r²SCAN gives Cu4SnPb7 (P-43m) an excess enthalpy over a mechanical mixture of Fm-3m CuSn2 and Fm-3m CuPb2 of 3.698 meV per atom.